DFT results

At the HSEsol level, YRhAl₄Ge₂ (space group R-3m, #166) shows a density of states within about 0.2 eV of the Fermi level of 0.188 states/eV per atom.

According to GGA-PBEsol, a gadolinium-for-lanthanum substitution (Gd_La) in LaY₂Ni₄Zn₂ (space group C2/m, #12) (site fraction 1/4) has a lattice constant a of 9.602 Å, a lattice constant b of 4.102 Å, a lattice constant c of 8.067 Å, a mean distance from the doped site to its 2 nearest neighbours of 2.689 Å and a change in volume per atom of -0.674 %.

According to PET-MAD-S 1.6 (machine-learned potential), the (100) surface of NbRh2Zn (space group I4/mmm) (6.1 Å film) has a surface energy of 2.14 J/m².

At the GGA-PBEsol level, a sulfur-for-chlorine substitution (S_Cl) in CsClF₂ (space group R-3m, #166) (site fraction 1/8) shows a substitution energy of 1.05 eV.